Crystal & Symmetry & Functional & Elastic shear modulus [GPa] & E-modulus [GPa] \\
\hline
Fe2InO4 & C2/m & r²SCAN & 55 & 148 \\
Pt3Co3Ti2 & Pmmm & r²SCAN & 119 & 301 \\
AlPt3Fe2 & P4/mmm & r²SCAN & 96 & 251 \\
FeMg2BiO6 & R3 & r²SCAN+rVV10 & 79 & 202 \\
HfSeS & P3m1 & r²SCAN+D4 & 23 & 56 \\
Ga15PtSe40 & P1 & r²SCAN+rVV10 & 13 & 32 \\
Mo2Si & I4/mcm & PBEsol & 125 & 323 \\
Be2CuIr & Fm-3m & r²SCAN & 79 & 211 \\